Simulation summary

At the r²SCAN level, Sn_Al at the Σ5 (310)[001] STGB of CsCl-type RuAl (replacing aluminum 0.9 Å from the grain-boundary plane, one solute atom for every 0.84 nm²) (remark: not checked against measurements) shows a solute binding energy relative to a substitutional site in bulk RuAl, negative if bound of 0.19 eV.